formula, space group, system, theory, remark, result
tetragonal CrIr(101), P4/mmm, film thickness 4.3 Å, vdW-DF, -, density of states within about 0.2 eV of the Fermi level 0.991 states/eV per atom
tetragonal Ge2Ir2U(100), P4/nmm, film thickness 4.1 Å, DFT (r2SCAN), not the ground state, density of states within about 0.2 eV of the Fermi level 0.555 states/eV per atom; spin polarisation near the Fermi level 16.84 %; largest spin moment on one atom 2.066 μB
trigonal CN2Zr6, P-31m, -, DFT (LDA), -, density of states within about 0.2 eV of the Fermi level 1.028 states/eV per atom
rhombohedral Al2Au4CuMg(10-10), R-3m, film thickness 5.1 Å, DFT (r2SCAN), "doubtful: the cells may differ in a second way, such as a distortion that only some of them made, so their differences needn't come from the stated change", density of states within about 0.2 eV of the Fermi level 0.305 states/eV per atom
DyHg, Pm-3m, "(110) surface, 5.2 Å film", MS0, "doubtful: the cells may be in different spin or electronic states, so their differences needn't come from the stated change", density of states within about 0.2 eV of the Fermi level 2.030 states/eV per atom; spin polarisation near the Fermi level -57.87 %; largest spin moment on one atom 4.328 μB
trigonal Ga2MgNi2Y(10-10), P-3m1, film thickness 14.4 Å, DFT (r2SCAN), -, density of states within about 0.2 eV of the Fermi level 0.647 states/eV per atom
Pd3In, P63/mmc, -, DFT (PBEsol), -, density of states within about 0.2 eV of the Fermi level 0.817 states/eV per atom; shear modulus (Hill average) 43.78 GPa; Young's modulus (Hill average) 121.1 GPa; elastic constant C11 227.5 GPa; elastic constant C12 156.1 GPa; elastic constant C13 125.9 GPa
tetragonal BaCaGa(101), P4/nmm, film thickness 17.2 Å, vdW-DF3-opt2, -, density of states within about 0.2 eV of the Fermi level 1.552 states/eV per atom
orthorhombic BaSn2Zn(001), Cmcm, film thickness 4.7 Å, r²SCAN+SOC, -, density of states within about 0.2 eV of the Fermi level 0.394 states/eV per atom
tetragonal CoGeMg, P4/nmm, -, HISS, -, density of states within about 0.2 eV of the Fermi level 0.278 states/eV per atom
cubic CoMnRhZn, F-43m, -, DFT (LDA), -, density of states within about 0.2 eV of the Fermi level 1.029 states/eV per atom; mean Fermi velocity 1.627 10⁵ m/s; spin polarisation near the Fermi level 77.24 %; largest spin moment on one atom 2.601 μB
gold (Au), -, "(10-10) face, film thickness 11.1 Å", hybrid DFT (HSE06), doubtful, density of states within about 0.2 eV of the Fermi level 0.248 states/eV per atom
hexagonal BaCuSi(11-20), P-6m2, film thickness 12.3 Å, r²SCAN+SOC, -, density of states within about 0.2 eV of the Fermi level 0.830 states/eV per atom
PdCu3, I4/mmm, "(100) surface, 5.5 Å film", hybrid DFT (HSE06), -, density of states within about 0.2 eV of the Fermi level 0.198 states/eV per atom
hexagonal CaNiSi2(11-20), P63/mmc, film thickness 7.7 Å, rMS-RPBEl, -, density of states within about 0.2 eV of the Fermi level 0.399 states/eV per atom
SrPt2In2, P21/m, -, DFT (r2SCAN), -, density of states within about 0.2 eV of the Fermi level 0.459 states/eV per atom
orthorhombic AlCaGaZn2, Imm2, -, DFT (r2SCAN), -, density of states within about 0.2 eV of the Fermi level 0.338 states/eV per atom
tetragonal GeMnSc(001), P4/nmm, film thickness 13.4 Å, hybrid DFT (HSE06), -, density of states within about 0.2 eV of the Fermi level 0.291 states/eV per atom; spin polarisation near the Fermi level -65.17 %; largest spin moment on one atom 3.827 μB
α-WB, I41/amd, -, DFT (r2SCAN), -, density of states within about 0.2 eV of the Fermi level 0.289 states/eV per atom
trigonal Mo2N3Ta(10-10), P-31m, film thickness 8.6 Å, DFT (r2SCAN), -, density of states within about 0.2 eV of the Fermi level 0.494 states/eV per atom
tetragonal Ir5MoTi4(101), P4/mmm, film thickness 8.5 Å, DFT (LDA), -, density of states within about 0.2 eV of the Fermi level 0.958 states/eV per atom
tetragonal AuCaZn3(100), I4mm, film thickness 8.1 Å, hybrid DFT (HSE06), -, density of states within about 0.2 eV of the Fermi level 0.358 states/eV per atom
cubic GeTa(001), P213, film thickness 12.7 Å, DFT (PBEsol), -, density of states within about 0.2 eV of the Fermi level 0.429 states/eV per atom
CaGaSiZn2, -, "(100)-oriented slab, ≈8-Å-thick layer with the outermost Ca substituted by La, indices in the ordered crystal's lattice basis", hybrid DFT (HSE06), doubtful, density of states within about 0.2 eV of the Fermi level 0.155 states/eV per atom
Sc2ZrGa2, P4/mbm, -, DFT (PBEsol), -, density of states within about 0.2 eV of the Fermi level 1.168 states/eV per atom; shear modulus (Hill average) 50.47 GPa; Young's modulus (Hill average) 128.0 GPa; elastic constant C11 165.0 GPa; elastic constant C12 61.84 GPa; elastic constant C13 66.37 GPa
tetragonal Pd4Zn5Zr(110), P4/mmm, film thickness 6.5 Å, hybrid DFT (HSE06), doubtful, density of states within about 0.2 eV of the Fermi level 0.282 states/eV per atom
Ti3Se, Cmcm, "(010) surface, 9.4 Å film", DFT (LDA), -, density of states within about 0.2 eV of the Fermi level 1.246 states/eV per atom
trigonal Co4IrNi3(11-20), P3m1, film thickness 6.3 Å, hybrid DFT (HSE06), "doubtful: the cells may be in different spin or electronic states, so their differences needn't come from the stated change", density of states within about 0.2 eV of the Fermi level 0.223 states/eV per atom; spin polarisation near the Fermi level 22.40 %; largest spin moment on one atom 2.260 μB
Sc3NiAl5, P-62m, "(10-10) surface, 11.6 Å film", DFT (PBEsol), -, density of states within about 0.2 eV of the Fermi level 0.692 states/eV per atom
tetragonal Ag4Ca5Zn, P4/mmm, -, DFT (PBEsol), -, density of states within about 0.2 eV of the Fermi level 0.726 states/eV per atom
monoclinic Mo3Ta4, C2/m, -, WC, -, density of states within about 0.2 eV of the Fermi level 0.706 states/eV per atom
rhombohedral FeLa2O6Pd, R-3, -, DFT (PBEsol), not the ground state, density of states within about 0.2 eV of the Fermi level 0.344 states/eV per atom; spin polarisation near the Fermi level -28.94 %; shear modulus (Hill average) 19.20 GPa; Young's modulus (Hill average) 55.17 GPa; elastic constant C11 225.0 GPa; elastic constant C12 151.6 GPa